Calculated properties

compound & case & theory & remark & result \\
\hline
solid C12H28GeN2S3 (SMILES CN(C)CC(C)(C)[S][Ge]1([S-])[S]C(C)(C)C[N+]1(C)C) & molecular crystal in the P21/c structure, primitive cell of 4 formula units & PBE0-D4//rev-vdW-DF2 & the same calculation in rev-vdW-DF2 missed its lab check on differences between like compounds & energy of sublimation in the static-lattice approximation 119.8 kJ mol⁻¹; enthalpy of sublimation at 298 K, estimated as the static sublimation energy minus 2RT 114.8 kJ mol⁻¹; D4 dispersion correction to the static sublimation energy 118.7 kJ mol⁻¹ \\
monoclinic HfO2 & Cr-on-Hf substitution, charge 0, spin 1, about C1 symmetry, nucleus: O with 1 Cr at 1.81 Å and 2 Hf at 2.21 to 2.23 Å, 1.81 Å from the atom with the most spin & PBEsol on HSE06 geometries & the sign means little, as η is near 1 & ¹⁷O quadrupole coupling constant -2.71 MHz \\